Task: estimate the GGA-PBE result for zinc-blende HgTe(110) surface (11.8 Å slab).
Answer: E$_{surf}$ 0.12 J/m^2

Task: estimate the GGA-PBE result for a neutral B interstitial in γ-MoC (P-6m2) (36-atom cell).
Answer: density of states N(E) averaged over approximately E$_{F}$ ± 0.4 eV 0.191 states/eV per atom